DFT (r2SCAN) gives tetragonal Fe2PtAl3 (P4/mmm) a volume of 12 A^3/atom.
r2SCAN+rVV10 predicts that monoclinic TaNbNi2Al4 (Cm) has a volume of 14 A^3/atom.
PET-OMat-S (machine-learned potential) gives tetragonal Fe3Pt2Ni (P4/mmm) a volume of 13 A^3/atom.
hybrid DFT (HSE06) gives monoclinic Zn3Sn2SiO9 (C2) a volume of 16 A^3/atom.
hybrid DFT (HSE06) predicts that orthorhombic Sc4CSe3 (Cmmm) has a volume of 18 A^3/atom.
DFT-PBEsol predicts that orthorhombic La4SbSe2S (Imma) has a volume of 28 A^3/atom.
DFT (r2SCAN) gives trigonal Ba2SrFe2SnO9 (P-3m1) a volume of 13 A^3/atom.
MACE-MPA-0 (machine-learned potential) gives orthorhombic Ni2Co3Cu3Al8 (Amm2) a volume of 12 A^3/atom.
DFT-PBEsol gives tetragonal Ti2Pt2AlSb (I-42d) a volume of 19 A^3/atom.
AM05 predicts that monoclinic ordered Na0.5Li0.5O (Cm) has a volume of 11 A^3/atom.
PET-OMat-S (machine-learned potential) predicts that tetragonal Co2Pt2Ni4Si3Ge (I4mm) has a volume of 12 A^3/atom.
DFT-PBEsol predicts that orthorhombic Mg3Pd3Ga2 (Cmcm) has a volume of 17 A^3/atom.
optPBE-vdW predicts that rhombohedral Ni3AuC (R-3m) has a volume of 12 A^3/atom.
DFT-PBEsol gives Ti5As2S (Pbam) a volume of 15 A^3/atom.
PET-MAD-S 1.6 (machine-learned potential) predicts that rhombohedral Mg3Hf2 (R-3m) has a volume of 23 A^3/atom.
DFT (r2SCAN) gives tetragonal In2Al2NAs3 (P-4m2) a volume of 22 A^3/atom.
rigid-ion Morse (force field) gives triclinic Mg4Zr3TiO12 (P-1) a volume of 11 A^3/atom.
PET-MAD-S 1.6 (machine-learned potential) predicts that trigonal Mg2Pd3Sn (P-3m1) has a volume of 16 A^3/atom.
DFT-PBEsol gives monoclinic Sr3Zn6Al3SiGe2 (C2) a volume of 19 A^3/atom.
PET-MAD-S 1.6 (machine-learned potential) gives YSc3Pt4Ag4 (Cm) a volume of 19 A^3/atom.
DFT-PBEsol predicts that Cd5Pb3Sn2Se4Te6 (C2) has a volume of 28 A^3/atom.
DFT (r2SCAN) gives tetragonal Ba3Ti2O6 (I4/mmm) a volume of 16 A^3/atom.
PET-OMat-S (machine-learned potential) gives FePdNi3 (P-1) a volume of 12 A^3/atom.
PET-OMat-S (machine-learned potential) gives orthorhombic Fe6Co2PdPtNi6 (Fmm2) a volume of 12 A^3/atom.
SevenNet-0 (machine-learned potential) gives monoclinic ScIrO4 (P21/c) a volume of 12 A^3/atom.
DFT (r2SCAN) gives monoclinic KNaCdSnS4 (C2) a volume of 27 A^3/atom.
SevenNet-l3i5 (machine-learned potential) gives monoclinic Y4InGaO (Pm) a volume of 26 A^3/atom.
vdW-DF3-opt1 predicts that monoclinic BaCaZn2Sn2 (C2/m) has a volume of 26 A^3/atom.
SevenNet-0 (machine-learned potential) gives Hf6Co4Si3Ge3 (Amm2) a volume of 16 A^3/atom.
hybrid DFT (HSE06) gives In3TiSn2O6 (C2/m) a volume of 15 A^3/atom.
PET-MAD-S 1.6 (machine-learned potential) predicts that orthorhombic CsNa2H2F (Immm) (remark: doubtful: it relaxed to a cell whose proportions differ from the given one's by over 8%) has a volume of 18 A^3/atom.
PET-OMat-S (machine-learned potential) gives monoclinic CoV2S4 (C2/m) a volume of 14 A^3/atom.